First-principles data

Al4PAs3 in I-42m by DFT-PBEsol → K<sub>0</sub> 76 GPa
orthorhombic Zn<sub>3</sub>STe<sub>2</sub> in Cmc2<sub>1</sub>, no. 36 by Stillinger-Weber (force field) → K<sub>0</sub> 83 GPa